According to MS1, a film, in (0001) orientation, of Ir4Co (thickness ≈ 11 Å, indexed as {111} in the underlying cubic cell) has a net magnetic moment of 0.4 μB/atom.
According to HSE06, Fe5Pt2Pd2Ni [P4mm] has a net magnetic moment of 1.8 μB/atom.
According to BEEF-vdW, a film, in (10-10) orientation, of CoNiGe (around 11 Å in thickness, indices relative to the ordered structure's axes, outermost Co exchanged for Ru) has a net magnetic moment of 0.1 μB/atom.
According to PBEsol, Pd3MnPtNi7 [Pmm2] has a net magnetic moment of 0.8 μB/atom.
At the PBEsol level, Fe2PtB2 [P4/mbm] shows a net magnetic moment of 0.8 μB/atom.
According to WC, a film, in (100) orientation, of Co2Pd2Ni5 (around 10 Å in thickness, indices relative to the ordered structure's axes) has a net magnetic moment of 0.9 μB/atom.
At the PBEsol level, Cs2PuO2Cl4 [C2/m] shows a net magnetic moment of 0.2 μB/atom.
At the HISS level, a sheet of CrGe2F6 [P-1] (1 layer) shows a net magnetic moment of 0.4 μB/atom.